Computed values

Compound & Space group & Method & Result & experiment \\
\hline
rhombohedral Mg$_{3}$B$_{4}$O & R3m, No. 160 & r²SCAN & mass density 2.77 g/cc; formation energy with respect to competing phases 92 meV/atom; cohesive energy 4.88 eV per atom; density of states at the Fermi energy 0.17 per eV per atom & - \\
tetragonal WGe$_{2}$ (tungsten digermanide) & I4/mmm, No. 139 & r²SCAN & mass density 12.10 g/cc; formation energy with respect to competing phases 127 meV/atom; cohesive energy 5.12 eV per atom; density of states at the Fermi energy 0.19 per eV per atom & density 12.1 g/cm³ (MoSi2 type, X-ray density, Ge-rich limit of homogeneity range, X-ray powder diffraction) \\
Dy3PbB & Pm-3m & r²SCAN & mass density 9.26 g/cc; formation energy with respect to competing phases 35 meV/atom; density of states at the Fermi energy 0.25 per eV per atom & - \\
orthorhombic Ir$_{2}$Ga$_{3}$ & Pbcn, No. 60 & r²SCAN & mass density 12.68 g/cc; formation energy with respect to competing phases 65 meV/atom; cohesive energy 4.99 eV per atom; density of states at the Fermi energy 0.30 per eV per atom & - \\
rhombohedral Pt$_{7}$Te$_{6}$ & R-3m, No. 166 & r²SCAN+D4 & mass density 12.08 g/cc; formation energy with respect to competing phases 34 meV/atom; density of states at the Fermi energy 0.47 per eV per atom & - \\
orthorhombic GdAl(BO$_{3}$)$_{2}$ & Ibam, No. 72 & r²SCAN & mass density 4.52 g/cc; formation energy with respect to competing phases 62 meV/atom; cohesive energy 6.79 eV per atom & - \\
monoclinic Co$_{3}$Mn$_{5}$O$_{16}$ & Cm, No. 8 & r²SCAN+U & mass density 5.00 g/cc; formation energy with respect to competing phases 99 meV/atom & - \\
rhombohedral Zr$_{5}$ReOs$_{4}$ & R-3m, No. 166 & PBEsol & mass density 13.58 g/cc; density of states at the Fermi energy 0.26 per eV per atom & - \\